Simulation summary

formula, symmetry, functional, result
Fe1 Se6 Ta2, C2/m, r2SCAN+rVV10, magnitude of the Fe spin magnetic moment with spin-orbit coupling 2.54 μB
Cl8 H2 K1 Np1, P-1, r2SCAN+rVV10, magnitude of the Np spin magnetic moment with spin-orbit coupling 1.99 μB
La1 Sn1 Y2, Cmcm, r2SCAN, magnitude of the La spin magnetic moment with spin-orbit coupling 0.26 μB; total spin magnetic moment with spin-orbit coupling 1.02 μB per formula unit
As4 Cd2 Cs2 U1, C2/m, r2SCAN+rVV10, magnitude of the U spin magnetic moment with spin-orbit coupling 0.16 μB